Computed values

Task: estimate the HSE06-D3(BJ)//r2SCAN+rVV10 result for a neutral N atom on Si's site in Cl-passivated Si(110) (cell cross-section 1.25 nm² parallel to the surface) (remark: r2SCAN+rVV10 missed its lab check; includes the strain of a crowded layer).
Answer: surface segregation energy from the sixth layer, with the Cl at the top-layer site going to ½ Cl2 gas (negative if favored) -1.25 eV